DFT results

amorphous Y64Hf36 oxide by r²SCAN+rVV10 (remark: a learned potential made the glass) -> electronic contribution to the dielectric constant 4.06, static dielectric constant ε0 21.0
non-crystalline Zr-Hf-La-O-N (cation ratio Zr:Hf:La = 84:10:6, N/(N+O) = 0.08) by r²SCAN+rVV10 (remark: a learned potential made the glass) -> electronic contribution to the dielectric constant 4.87, static dielectric constant ε0 24.9
amorphous Si95Ti5 oxide by r²SCAN+rVV10 (remark: a learned potential made the glass; the cells have voids) -> electronic contribution to the dielectric constant 2.19, static dielectric constant ε0 3.99
amorphous Si61Ca15Mg13B11 oxynitride with 45% N by r²SCAN+rVV10 (remark: a learned potential made the glass) -> electronic contribution to the dielectric constant 3.10, static dielectric constant ε0 7.89
amorphous Ta74Zr26 oxide by r²SCAN+rVV10 (remark: a learned potential made the glass) -> electronic contribution to the dielectric constant 4.48, static dielectric constant ε0 21.4
non-crystalline Si-Al-Hf-O-N (cation ratio Si:Al:Hf = 40:31:29, N/(N+O) = 0.26) by r²SCAN+rVV10 (remark: a learned potential made the glass) -> electronic contribution to the dielectric constant 3.42, static dielectric constant ε0 10.1
non-crystalline silicon aluminum oxide (Al/(Si+Al) = 0.23) by r²SCAN+rVV10 (remark: a learned potential made the glass; the cells have voids) -> electronic contribution to the dielectric constant 2.21, static dielectric constant ε0 4.30
non-crystalline TaZrAlSiOx (Ta:Zr:Al:Si = 71:18:6:5) by r²SCAN+rVV10 (remark: a learned potential made the glass) -> electronic contribution to the dielectric constant 4.09, static dielectric constant ε0 18.9
non-crystalline AlZrNbOx (Al:Zr:Nb = 67:27:6) by r²SCAN+rVV10 (remark: a learned potential made the glass) -> electronic contribution to the dielectric constant 3.60, static dielectric constant ε0 13.7
non-crystalline AlHfOx (Al:Hf = 68:32) by r²SCAN+rVV10 (remark: a learned potential made the glass) -> electronic contribution to the dielectric constant 3.36, static dielectric constant ε0 12.7
non-crystalline AlHfLaOx (Al:Hf:La = 40:38:22) by r²SCAN+rVV10 (remark: a learned potential made the glass) -> electronic contribution to the dielectric constant 3.77, static dielectric constant ε0 17.3
non-crystalline Ge–Te–Se (33 at.% Ge, 16 at.% Te and 51 at.% Se) by r²SCAN+rVV10 (remark: a learned potential made the glass) -> electronic contribution to the dielectric constant 8.32, static dielectric constant ε0 12.3
non-crystalline SnAlInOx (Sn:Al:In = 49:40:11) by r²SCAN+rVV10 (remark: a learned potential made the glass) -> electronic contribution to the dielectric constant 3.79, static dielectric constant ε0 13.0
amorphous C47Si46H7 at 2.418 g/cm³ by r²SCAN+rVV10 (remark: a learned potential made the glass; the glass is under strong stress) -> electronic contribution to the dielectric constant 7.23, static dielectric constant ε0 11.5
amorphous Hf50Al26Zr15La9 oxynitride with 31% N by r²SCAN+rVV10 (remark: a learned potential made the glass) -> electronic contribution to the dielectric constant 5.00, static dielectric constant ε0 20.5
non-crystalline SnWMgOx (Sn:W:Mg = 71:16:13) by r²SCAN+rVV10 (remark: a learned potential made the glass) -> electronic contribution to the dielectric constant 4.06, static dielectric constant ε0 14.2
non-crystalline titanium hafnium oxide (Ti0.73Hf0.27O2) by r²SCAN+rVV10 (remark: a learned potential made the glass) -> electronic contribution to the dielectric constant 5.22, static dielectric constant ε0 28.0
non-crystalline zinc germanium tellurium oxide (Zn/(Zn+Ge+Te) = 0.18, Ge/(Zn+Ge+Te) = 0.05) by r²SCAN+rVV10 (remark: a learned potential made the glass) -> electronic contribution to the dielectric constant 4.38, static dielectric constant ε0 20.3
amorphous Zr39Te61 oxide by r²SCAN+rVV10 (remark: a learned potential made the glass) -> electronic contribution to the dielectric constant 4.35, static dielectric constant ε0 17.3
amorphous Al65Si19La16 oxide by r²SCAN+rVV10 (remark: a learned potential made the glass) -> electronic contribution to the dielectric constant 2.97, static dielectric constant ε0 10.2
non-crystalline Si-Ca-B-O-N (cation ratio Si:Ca:B = 71:19:10, N/(N+O) = 0.71) by r²SCAN+rVV10 (remark: a learned potential made the glass) -> electronic contribution to the dielectric constant 3.55, static dielectric constant ε0 8.92
non-crystalline Si-Ca-O-N (cation ratio Si:Ca = 61:39, N/(N+O) = 0.45) by r²SCAN+rVV10 (remark: a learned potential made the glass) -> electronic contribution to the dielectric constant 3.29, static dielectric constant ε0 10.2
amorphous Al50Hf29Sc21 oxide by r²SCAN+rVV10 (remark: a learned potential made the glass) -> electronic contribution to the dielectric constant 3.59, static dielectric constant ε0 14.5
amorphous Ta60La23Al17 oxide by r²SCAN+rVV10 (remark: a learned potential made the glass) -> electronic contribution to the dielectric constant 4.02, static dielectric constant ε0 18.9
amorphous Sn77Zn13W10 oxide by r²SCAN+rVV10 (remark: a learned potential made the glass) -> electronic contribution to the dielectric constant 4.24, static dielectric constant ε0 14.5
non-crystalline P–Se–S (5 at.% P, 68 at.% Se and 27 at.% S) by r²SCAN+rVV10 (remark: a learned potential made the glass) -> electronic contribution to the dielectric constant 6.28, static dielectric constant ε0 7.71
amorphous Si55La25Ti20 oxide by r²SCAN+rVV10 (remark: a learned potential made the glass) -> electronic contribution to the dielectric constant 3.15, static dielectric constant ε0 10.6
non-crystalline hafnium yttrium titanium oxide (Y/(Hf+Y+Ti) = 0.11, Ti/(Hf+Y+Ti) = 0.09) by r²SCAN+rVV10 (remark: a learned potential made the glass) -> electronic contribution to the dielectric constant 4.43, static dielectric constant ε0 20.1
non-crystalline TaZrGeOx (Ta:Zr:Ge = 40:40:20) by r²SCAN+rVV10 (remark: a learned potential made the glass) -> electronic contribution to the dielectric constant 4.23, static dielectric constant ε0 17.9
non-crystalline Zn-In-Ga-O (cation ratio Zn:In:Ga = 46:35:19) by r²SCAN+rVV10 (remark: a learned potential made the glass) -> electronic contribution to the dielectric constant 4.27, static dielectric constant ε0 15.0
non-crystalline TaAlHfOx (Ta:Al:Hf = 48:27:25) by r²SCAN+rVV10 (remark: a learned potential made the glass) -> electronic contribution to the dielectric constant 3.93, static dielectric constant ε0 15.7
non-crystalline Al-Ca-O-N (cation ratio Al:Ca = 80:20, N/(N+O) = 0.05) by r²SCAN+rVV10 (remark: a learned potential made the glass) -> electronic contribution to the dielectric constant 2.89, static dielectric constant ε0 10.1